Q: What does ωB97M-V//PBE0-D3(BJ) give for the gas-phase reaction ZrF4(NMe3) → ZrF4 + NMe3 (remark: not checked against measurements)?
A: The bond dissociation enthalpy at 298 K is 111.1 kJ mol⁻¹, the reaction Gibbs energy, Δ_rG, at T = 298 K and p = 1 bar is 63 kJ mol⁻¹, the reaction Gibbs energy, Δ_rG, at T = 500 K and p = 1 bar is 29 kJ mol⁻¹ and the reaction Gibbs energy, Δ_rG, at T = 700 K and p = 1 bar is -4 kJ mol⁻¹.

Task: estimate the rev-vdW-DF2 result for the reaction Mo(C6H6)* + O* → Mo* + cyclo[CH(O)CHCHCHCHCH]* on Mo(110) (remark: this method puts whole depositions too far uphill).
Answer: ΔE_rxn (species adsorbed separately) 1.88 eV

Q: What does PBEsol on HSE06 geometries give for the point defect F(O) in o-hafnium(IV) oxide [Pca2_1, no. 29] (charge 0, spin 1/2, on the O site with 3 Hf at a mean 2.10 Å, about C1 symmetry, nucleus: O with 4 Hf at 2.12 to 2.21 Å, 2.14 Å from the atom with the most spin) (remark: this charge is never the stable one; the electron may be partly the host's own)?
A: The isotropic ¹⁷O hyperfine constant A_iso is -5.19 MHz, the ¹⁷O anisotropic hfi parameter (A∥ − a)/2 is -6.46 MHz, the nuclear quadrupole coupling constant of ¹⁷O is 0.78 MHz and the Voronoi atomic spin population ρ is 0.086 electrons.

Task: estimate the scalar-relativistic r²SCAN result for an isolated pair of neutral Br and Cd atoms (lowest electronic state found, spin-unrestricted).
Answer: ⟨S²⟩ value at R = 0.7 Å 0.75, ⟨S²⟩ value at R = 0.8 Å 0.75, ⟨S²⟩ value at R = 0.9 Å 0.75, ⟨S²⟩ value at R = 1 Å 0.75, ⟨S²⟩ value at R = 1.1 Å 0.75 and ⟨S²⟩ value at R = 1.2 Å 0.75

Q: What does LAK on r²SCAN geometries give for a Zn atom (bonded to 4 O at 1.94 to 2.05 Å) in amorphous oxide of Ga and Zn in the atomic ratio 1:2 (defect-free quenched configuration #1) (remark: such values missed their lab check; a learned potential made the glass)?
A: The C_Q(⁶⁷Zn) is -14.0 MHz.

Q: What does r²SCAN+rVV10 give for the reaction Si-O + HF → Si-F + H-O of one molecule with one Si-O bond in BSG oxide with a 4:15 B-to-Si atomic ratio (simulation cell Si30B8O72) (single typical site, bond length 1.63 Å, target Si coordination: 4 O, leaving O coordination: 2 Si, bond angle at O: 124°, evaluated for the reaction product) (remark: the glass is a bond-switching model)?
A: The Bader charge on the attacked Si atom is 3.27 e, the q_Bader(leaving O) is -1.44 e, the AIM charge on the fluorine atom from the reactant molecule is -0.86 e and the Bader charge of the transferred hydrogen is 0.65 e.

Q: What does rev-vdW-DF2 give for CH3NH2 adsorbed on the (010) surface of NiSi with mixed Ni/Si termination (lattice parameters b < a < c) (remark: this method missed its lab check)?
A: The adsorption energy (negative values indicate binding) is -1.43 eV and the formation energy relative to CH4(g), NH3(g) and H2(g) is -0.39 eV.

Task: estimate the DFT (LDA) result for the polar Pca2₁ phase of HfO2 with 6.25 cat.% La and 6.25 cat.% Ta ((001) film with ε_xx = ε_yy = 0% in the film plane, one quasirandom Hf28La2Ta2O64 supercell, monodomain, index 1 for the long axis, index 3 for the polarization direction relative to fluorite) (remark: not checked against measurements).
Answer: piezoelectric coefficient e33 -1.61 C/m2, piezoelectric coefficient e31 -1.42 C/m2, piezoelectric coefficient e32 -1.31 C/m2, piezoelectric coefficient e15 -0.16 C/m2 and piezoelectric coefficient e24 0.76 C/m2

Q: What does optB88-vdW//rev-vdW-DF2 give for the reaction AlH(hfac)* → AlH* + hfac* on Al-terminated θ-CuAl2(001) (hfac: hexafluoroacetylacetonate) (remark: the same calculation in rev-vdW-DF2 missed its lab check; the barrier may be too low, as DFT didn't follow the whole path; DFT didn't follow the whole path)?
A: The activation energy from the adsorbed reactant is 1.35 eV.

Q: What does DFT-PBEsol give for tetragonal (P42/nmc) Hf0.5Zr0.5O2 with uncompensated vacancies on 1.56% of the O sites (clamped to the polar phase's (111) plane at 0% biaxial strain, in its own lowest orientation, one quasi-random Hf16Zr16O63 cell) (remark: not checked against measurements)?
A: The short lattice constant of the pseudocubic cell is 5.052 Å, the length of the middle pseudocubic axis is 5.053 Å and the largest pseudocubic lattice parameter is 5.177 Å.

Q: What does LAK on r²SCAN geometries give for an O atom (neighbours Ga at 1.87 Å (which has 4 O), Zn at 1.92 Å (3 O), Ga at 2.08 Å (5 O), Zn at 2.36 Å (4 O); 3.15 Å from the defect) at an O vacancy holding one H (charge 0; as H on metal; the missing O was bonded to 2 Ga and 1 Zn; nearest metals Ga at 1.7 Å, Ga at 2.0 Å, Zn at 2.2 Å, Ga at 3.3 Å and Ga at 3.3 Å) in amorphous In-Ga-Zn oxide (In:Ga:Zn = 1:4:1) (remark: a learned potential made the glass; it may ionize in a larger cell; this form is never the stable one in HSE06)?
A: The local s spin magnetization inside the PAW sphere is 0.008 electrons and the α minus β p-electron population in the atom's PAW sphere is 0.046 electrons.

Q: What does PBE0-D3(BJ) on r²SCAN+rVV10 geometries give for the reaction Si-O + H2O → Si-OH + H-O of one molecule with one Si-O bond in amorphous La2Si2O7 (at one 1.61 Å bond picked for a low transition state, with the attacked Si bonded to 4 O, and the leaving O to 1 Si and 2 La at angles of 115° and 144° to the bond) (remark: the same calculation in r2SCAN+rVV10 missed its lab check on reaction energies; a learned potential made the glass; other bonds change too; the search is unsure in glasses with a metal; the attacked bond doesn't fully break)?
A: The energy of the product minus that of the free molecule plus the empty glass is 0.15 eV.

Q: What does r²SCAN-D4//rev-vdW-DF2 give for solid Zr(C11H19O4)2(OtBu)2 (C11H19O4 has SMILES CC(C)(C)OC(=O)C=C([O-])OC(C)(C)C) (type: molecular crystal, space group: P-1, Z (primitive): 4, model: ordered (actual crystal disordered)) (remark: the same calculation in rev-vdW-DF2 missed its lab check on differences between like compounds)?
A: The static sublimation energy without vibrational contributions is 138.2 kJ mol⁻¹, the enthalpy of sublimation at 298 K, estimated as the static sublimation energy minus 2RT is 133.2 kJ mol⁻¹ and the D4 vdW part of the vibrationless sublimation energy is 101.4 kJ mol⁻¹.

Q: What does r²SCAN-D4//ωB97X-D3(BJ) give for the gas-phase dissociative electron attachment e⁻ + LaCl2(OiPr) → LaCl(OiPr) + Cl⁻ (remark: not checked against measurements)?
A: The thermodynamic energy threshold E_thr at 0 K is 1.67 eV.

Q: What does ωB97M-V//ωB97X-D3(BJ) give for the gas-phase dissociation Y(MeCp)⁺ → Y + MeCp⁺ (remark: not checked against measurements; an atom's spin-orbit lowering may be too small; a ground state's spin is unsure)?
A: The fragmentation energy at 0 K is 6.50 eV.

Q: What does r²SCAN + defect scattering theory give for the point defect F(Rh) in elemental rhodium [Fm-3m, no. 225]?
A: The dilute-limit defect resistivity per at.% is 3.73 μΩ cm per at.%.